Computed values

We ran DFT-r2SCAN on orthorhombic Ag6 Sn1 Zn1 (Amm2) and found that its average volume of silver atoms by Bader partitioning is 17.8 Å3, its average volume of zinc atoms by Bader partitioning is 14.5 Å3 and its average volume of tin atoms by Bader partitioning is 20.4 Å3.
We ran DFT-r2SCAN on monoclinic Bi4 Pd2 Rh1 (C2/m) and found that its average volume of rhodium atoms by Bader partitioning is 19.2 Å3, its average volume of palladium atoms by Bader partitioning is 20.5 Å3 and its average volume of bismuth atoms by Bader partitioning is 26.9 Å3.
We ran r²SCAN+rVV10 on monoclinic Bi2 Zr1 (C2/m) and found that its average volume of zirconium atoms by Bader partitioning is 17.2 Å3 and its average volume of bismuth atoms by Bader partitioning is 32.4 Å3.
We ran r²SCAN+rVV10 on triclinic C12H10BrNO (P-1) and found that its average volume of carbon atoms by Bader partitioning is 10.3 Å3, its average volume of hydrogen atoms by Bader partitioning is 6.0 Å3, its average volume of oxygen atoms by Bader partitioning is 17.5 Å3, its average volume of nitrogen atoms by Bader partitioning is 21.7 Å3 and its average volume of bromine atoms by Bader partitioning is 36.6 Å3.
We ran DFT-r2SCAN on cubic Cu3 Mo1 S4 (P-43m) and found that its average volume of copper atoms by Bader partitioning is 13.7 Å3, its average volume of molybdenum atoms by Bader partitioning is 13.6 Å3 and its average volume of sulfur atoms by Bader partitioning is 26.8 Å3.
When rhombohedral F6 Ra1 Ti1 (R-3m) is calculated with DFT-r2SCAN, the average volume of radium atoms by Bader partitioning is 26.6 Å3, the average volume of titanium atoms by Bader partitioning is 6.4 Å3 and the average volume of fluorine atoms by Bader partitioning is 14.7 Å3.
When trigonal F6 Li1 Pb1 Tl1 (P312) is calculated with DFT-r2SCAN, the average volume of lithium atoms by Bader partitioning is 3.0 Å3, the average volume of thallium atoms by Bader partitioning is 15.2 Å3, the average volume of lead atoms by Bader partitioning is 22.4 Å3 and the average volume of fluorine atoms by Bader partitioning is 16.1 Å3.
We ran DFT-r2SCAN on orthorhombic Au1 S2 Sc4 (Cmcm) and found that its average volume of scandium atoms by Bader partitioning is 12.8 Å3, its average volume of gold atoms by Bader partitioning is 37.0 Å3 and its average volume of sulfur atoms by Bader partitioning is 24.9 Å3.
When orthorhombic Ag1 Br3 K2 (Pnma) is calculated with r²SCAN+rVV10, the average volume of potassium atoms by Bader partitioning is 21.4 Å3, the average volume of silver atoms by Bader partitioning is 23.3 Å3 and the average volume of bromine atoms by Bader partitioning is 39.1 Å3.
We ran DFT-r2SCAN on monoclinic Au7 Ga4 La3 (C2/m) and found that its average volume of lanthanum atoms by Bader partitioning is 21.4 Å3, its average volume of gold atoms by Bader partitioning is 23.7 Å3 and its average volume of gallium atoms by Bader partitioning is 15.9 Å3.
When CrMn2Rh (P4/mmm) is calculated with DFT-r2SCAN, the average volume of chromium atoms by Bader partitioning is 12.9 Å3, the average volume of manganese atoms by Bader partitioning is 12.2 Å3 and the average volume of rhodium atoms by Bader partitioning is 19.1 Å3.
When orthorhombic I1 La1 O9 V2 (Pbcm) is calculated with DFT-r2SCAN, the average volume of lanthanum atoms by Bader partitioning is 17.8 Å3, the average volume of vanadium atoms by Bader partitioning is 7.2 Å3, the average volume of iodine atoms by Bader partitioning is 15.3 Å3 and the average volume of oxygen atoms by Bader partitioning is 15.7 Å3.